Computed values

According to r²SCAN+rVV10, C$_{4}$H$_{8}$N$_{10}$O$_{2}$ (P$\bar{1}$, #2) has a bulk modulus of 29 GPa.